Simulation summary

When BaAgAu2Zn (space group I-4m2, No. 119) is calculated with r2SCAN, the plasma energy is 4.92 eV, the RMS Fermi velocity is 6.76 ×10⁵ m/s, the bulk resistivity × electron mean free path is 15.6 ×10⁻¹⁶ Ω m², the lowest free-carrier plasma energy is 4.90 eV, the largest intraband plasma frequency is 4.97 eV and the best-axis ρλ is 15.3 ×10⁻¹⁶ Ω m².

We ran r2SCAN shifted to the HSE06 gap + SOC on CsRb2AlBi2 (space group Ibam, No. 72) and found that its n_∞ is 3.17, its ion-clamped dielectric constant is 10.1, its index of refraction n for 589 nm light is 3.19, its optical birefringence (λ → ∞) is 0.194, its double refraction for 589 nm light is 0.606 and its lowest photon energy with direct absorption coefficient α_dir ≥ 1 μm⁻¹ is 0.42 eV.